DFT results

P42/nmc tetragonal ZrO$_2$, Ca on 3.12% of cation sites, compensating O vacancies on 1.56% of O sites, zero stress, one Zr$_{31}$CaO$_{63}$ special quasirandom structure (SQS)
functional: GGA-PBEsol
remark: the same calculation in r2SCAN+rVV10 missed its lab check
energy relative to the polar orthorhombic Pca2_1 phase: 13.6 meV per formula unit

(Al, Nb):HfO$_2$, antipolar orthorhombic Pbca, Al/(all cations) = 12.5%, Nb/(all cations) = 12.5%, zero stress, one Hf$_{24}$Al$_4$Nb$_4$O$_{64}$ special quasirandom structure (SQS)
functional: DFT-LDA
remark: not checked against measurements
energy relative to the polar orthorhombic Pca2_1 phase: 9.6 meV per formula unit

(La, Nb):ZrO$_2$, antipolar orthorhombic Pbca, La/(all cations) = 12.5%, Nb/(all cations) = 12.5%, zero stress, one Zr$_{24}$La$_4$Nb$_4$O$_{64}$ special quasirandom structure (SQS)
functional: r²SCAN+rVV10
remark: not checked against measurements; the polar phase is strongly distorted
energy relative to the polar orthorhombic Pca2_1 phase: 4.3 meV per formula unit

antipolar orthorhombic (Pbca) HfO2 with N on 9.38% of the anion sites and compensating vacancies on 4.69% of the O sites, stress-free, Hf32O55N6 cell
functional: r²SCAN+rVV10
remark: not checked against measurements
energy relative to the polar orthorhombic Pca2_1 phase: -13.0 meV per formula unit

antipolar orthorhombic (Pbca) HfO2 with Fe on 18.8% of the cation sites and compensating vacancies on 4.69% of the O sites, stress-free, one quasi-random Hf26Fe6O61 cell
functional: GGA-PBEsol
remark: not checked against measurements
energy relative to the polar orthorhombic Pca2_1 phase: -9.3 meV per formula unit

monoclinic P21/c phase of ZrO$_2$ with 12.5% of its cations replaced by germanium atoms grouped on neighbouring sites, no external stress, supercell composition Zr$_{28}$Ge$_4$O$_{64}$
functional: DFT-LDA
remark: not checked against measurements; the monoclinic phase is strongly distorted
energy relative to the polar orthorhombic Pca2_1 phase: -11.9 meV per formula unit

Y,F-codoped t-ZrO$_2$ (P42/nmc) with 6.25% Y on the cation sublattice and 3.12% F on the anion sublattice, zero stress, one Zr$_{30}$Y$_2$O$_{62}$F$_2$ special quasirandom structure (SQS)
functional: r²SCAN+rVV10
remark: this method missed its lab check
energy relative to the polar orthorhombic Pca2_1 phase: 26.2 meV per formula unit

co-substituted orthorhombic HfO$_2$ (space group Pbcn, No. 60) with 12.5% Ta occupancy of the cation sites and 6.25% N occupancy of the anion sites, zero stress, one Hf$_{28}$Ta$_4$O$_{60}$N$_4$ special quasirandom structure (SQS)
functional: r²SCAN+rVV10
remark: not checked against measurements
energy relative to the polar orthorhombic Pca2_1 phase: 51.2 meV per formula unit